Simulation summary

Within r2SCAN+U+rVV10, AcMnCsBr<sub>6</sub> (#163) is found to have a theoretical minimum vertical gap between the valence and conduction bands of 4.16 eV and a theoretical fundamental gap including spin–orbit effects of 4.11 eV.

Hg<sub>4</sub>MgSe<sub>5</sub> (#119) was studied in HSE06 hybrid DFT, where its theoretical minimum vertical gap between the valence and conduction bands equals 0.41 eV, its theoretical fundamental gap including spin–orbit effects equals 0.30 eV and its theoretical smallest same-k valence-to-conduction gap with SOC equals 0.30 eV.

Rb2Zn3GeP4 (C222) was studied in HSE06 hybrid DFT, where its theoretical minimum vertical gap between the valence and conduction bands equals 0.81 eV and its theoretical fundamental gap including spin–orbit effects equals 0.80 eV.

BaMgC<sub>2</sub>O<sub>6</sub> (#148) was studied in HSE06 hybrid DFT, where its theoretical minimum vertical gap between the valence and conduction bands equals 6.28 eV and its theoretical fundamental gap including spin–orbit effects equals 6.26 eV.

Cs2IrO2Cl4 (I4/mmm) was studied in HSE06 hybrid DFT, where its theoretical minimum vertical gap between the valence and conduction bands equals 1.69 eV.

ThNa<sub>2</sub>GeS<sub>4</sub> (#10) was studied in HSE06 hybrid DFT, where its theoretical minimum vertical gap between the valence and conduction bands equals 2.49 eV, its theoretical fundamental gap including spin–orbit effects equals 2.20 eV and its theoretical smallest same-k valence-to-conduction gap with SOC equals 2.49 eV.

Within HSE06 hybrid DFT, C<sub>16</sub>H<sub>11</sub>N<sub>3</sub>O<sub>2</sub> (#2) is found to have a theoretical minimum vertical gap between the valence and conduction bands of 2.10 eV and a theoretical fundamental gap including spin–orbit effects of 2.04 eV.

GdCs<sub>3</sub>Sb<sub>2</sub>O<sub>6</sub> (#164) was studied in HSE06 hybrid DFT, where its theoretical minimum vertical gap between the valence and conduction bands equals 3.84 eV and its theoretical fundamental gap including spin–orbit effects equals 3.74 eV.

Cd<sub>4</sub>KAsP<sub>2</sub> (#166) was studied in HSE06 hybrid DFT, where its theoretical minimum vertical gap between the valence and conduction bands equals 0.56 eV, its theoretical fundamental gap including spin–orbit effects equals 0.49 eV and its theoretical smallest same-k valence-to-conduction gap with SOC equals 0.49 eV.

Ba3PbO4 (C2/m) was studied in HSE06 hybrid DFT, where its theoretical minimum vertical gap between the valence and conduction bands equals 3.86 eV, its theoretical fundamental gap including spin–orbit effects equals 3.14 eV and its theoretical smallest same-k valence-to-conduction gap with SOC equals 3.46 eV.

Within HSE06 hybrid DFT, ZnCaBaF<sub>6</sub> (#74) is found to have a theoretical minimum vertical gap between the valence and conduction bands of 7.16 eV and a theoretical fundamental gap including spin–orbit effects of 7.14 eV.

Fe<sub>2</sub>MgO<sub>4</sub> (#63) was studied in HSE06 hybrid DFT, where its theoretical minimum vertical gap between the valence and conduction bands equals 2.66 eV.

Ca<sub>2</sub>Ge<sub>7</sub>O<sub>16</sub> (#117) was studied in HSE06 hybrid DFT, where its theoretical minimum vertical gap between the valence and conduction bands equals 5.08 eV and its theoretical fundamental gap including spin–orbit effects equals 5.06 eV. Experiment gives it an optical gap of 5.5 eV (powder, diffuse reflectance).

defect spinel Ti<sub>3</sub>Zn<sub>2</sub>O<sub>8</sub> was studied in HSE06 hybrid DFT, where its theoretical minimum vertical gap between the valence and conduction bands equals 4.42 eV and its theoretical fundamental gap including spin–orbit effects equals 4.42 eV.

Within HSE06 hybrid DFT, CsCrUO6 (P21/c) is found to have a theoretical minimum vertical gap between the valence and conduction bands of 3.50 eV and a theoretical fundamental gap including spin–orbit effects of 3.32 eV.

Within HSE06 hybrid DFT, TaK<sub>2</sub>F<sub>6</sub> (#136) is found to have a theoretical minimum vertical gap between the valence and conduction bands of 2.05 eV.